DFT results

calcium carbide in R-3m
functional: r²SCAN
calculated Eg^dir: 4.324 eV

Zn2Ge2AsP3 in C2
functional: GGA-PBEsol
calculated Eg^dir: 1.052 eV

ordered In0.5Al0.5Sb in P-4m2
functional: GGA-PBEsol
calculated Eg^dir: 0.551 eV

rock-salt RbCl in Fm-3m, on the lattice of KCl
functional: GGA-PBE
calculated Eg^dir: 5.308 eV
experimental value: unstrained RbCl (Fm-3m): band gap = 8.3 eV